At the r2SCAN+DMFT on the frontier bands at 600 K, paramagnetic level, GdFeO3-type lanthanum titanium trioxide (bands: r2scan, kelvin: 600) shows a frontier-band DMFT long-time local moment of 1 μ_B.
At the r2SCAN+DMFT on the frontier bands at 600 K, paramagnetic level, Ti₂VO₆ (#14) shows a frontier-band DMFT long-time local moment of 1 μ_B.
According to r2SCAN+DMFT on the frontier bands at 600 K, paramagnetic, Tm2Cr2O7 (I41/a) (bands: r2scan, kelvin: 600) (remark: 4f moments left out) has a frontier-band DMFT long-time local moment of 2 μ_B.